Calculated properties

Crystal  Symmetry  Case  Theory  Remark  Substitutional energy [eV]
ScSbSeTe2  -  Br substituting for Se in a sheet, 1 in 4  DFT (PBEsol)  -  0.42
Cu5In  P-62m  Sn substituting for In, 1 in 6  DFT (PBEsol)  -  -0.01
β-W-type Nb3In  -  Ti-for-Nb substitution, 1-in-24 replacement  BEEF-vdW  doubtful: it includes the strain energy of another functional's geometry  -0.19
Rh3Ga2Al2  R-3m  Pb-for-Al substitution, 1-in-8 replacement  r2SCAN-L  doubtful: it includes the strain energy of another functional's geometry  2.64
Ga3AlPAs3  Pmm2  Sn substituting for Ga (next to 3 As and 1 P), 1 in 12  PBEsol+D3(BJ)  doubtful: it includes the strain energy of another functional's geometry  1.51
Ca2GaGeAs  P21/m  Sb-for-Ge substitution, 1-in-6 replacement  MS0  doubtful: it includes the strain energy of another functional's geometry  -0.46
NbVCu2Ge4  P4mm  Ta-for-vanadium substitution, 1-in-4 replacement  DFT (PBEsol)  -  -0.16
AgF3  Im-3  O-for-F substitution, 1-in-24 replacement  r2SCAN meta-GGA  -  3.07